HISS predicts that NbFeIrAl (space group F-43m) has a calculated bandgap energy of 0.00 eV. DFT-HSE06 gives the (010) surface of monoclinic Ag1 Cd2 Ga1 Se4 (space group Cm, monoclinic) (6.3 Å thick) a calculated bandgap energy of 2.19 eV. In the lab, bulk Ag1 Cd2 Ga1 Se4 (phase not stated) shows a band gap of 1.7 eV (293 K, approximate value). AM05 predicts that Ag2In3Sn3 (space group C222) has a calculated bandgap energy of 0.00 eV. DFT-r2SCAN predicts that the (100) surface of tetragonal Co2 Ga2 Sr1 (space group I4/mmm, tetragonal) (4.1 Å thick) has a calculated bandgap energy of 0.00 eV. DFT-PBEsol gives the (110) surface of monoclinic ordered InGa₀.₅Al₀.₅Se₃ (space group C2/c, monoclinic) (8.7 Å thick) a calculated bandgap energy of 1.32 eV. DFT-HSE06 gives Ti4AlSnC2 (space group P-6m2) a calculated bandgap energy of 0.00 eV. DD-r2SCANH predicts that tetragonal Fe2 Nb4 Ni1 Pt1 Sn4 (space group I4̄, tetragonal) has a calculated bandgap energy of 0.74 eV. optPBE-vdW gives tetragonal Co2 Ni1 (space group I4/mmm, tetragonal) a calculated bandgap energy of 0.00 eV. DFT-HSE06 gives alpha-molybdenum monoboride a calculated bandgap energy of 0.00 eV. Experimentally, it has a band gap of 0 eV (α, metallic, no gap). HISS gives the (101) surface of tetragonal Al4 Cu1 Mo1 (space group P4/mmm, tetragonal) (16.9 Å thick) a calculated bandgap energy of 0.00 eV. HSE03 gives Ag2Zn2InGa (space group Pm) a calculated bandgap energy of 0.00 eV. DFT-HSE06 gives the (100) surface of tetragonal Hf1 Ni1 Si2 (space group P4/nmm, tetragonal) (11.0 Å thick) a calculated bandgap energy of 0.00 eV.